Simulation summary

formula & symmetry & method & formation energy [eV per atom] \\
\hline
AgZn$_2$GaSe$_4$ & I-42m, #121 & DFT-r2SCAN & -0.69 \\
YCu2ScTe4 & P2/m & PBE0 & -1.06 \\
TiTa$_3$N$_4$ & Pm-3m, #221 & DFT-r2SCAN & -1.24 \\
TaRuAs & Pnma & DFT-r2SCAN & -0.44 \\
LaAgOSe & P4/nmm & DFT-r2SCAN & -2.22 \\
Ba3FeNb2O9 & C2/m & r²SCAN+U & -3.09 \\
TaWSi4 & P4/mmm & DFT-r2SCAN & -0.35 \\
orthorhombic perovskite calcium zirconium sulfide & - & r²SCAN+rVV10 & -2.05 \\
Sr$_7$W$_4$O$_{19}$ & C2/m, #12 & DFT-HSE06 & -2.73 \\
rhombohedral perovskite BiAlO$_3$ & - & DFT-HSE06 & -2.08 \\
BaBi$_2$O$_4$ & C2/m, #12 & DFT-r2SCAN & -1.83 \\
Li5Ti8O16 & P1 & DFT-r2SCAN & -3.03 \\
MgMo$_3$S$_4$ & P-1, #2 & DFT-r2SCAN & -0.98 \\
CuIn$_3$P$_2$S$_2$ & P-4m2, #115 & r²SCAN+rVV10 & -0.48 \\
PrP2 & P21/c & r²SCAN+rVV10 & -1.21 \\
Nb$_2$S & P4/nmm, #129 & vdW-DF3-opt2 & -0.72 \\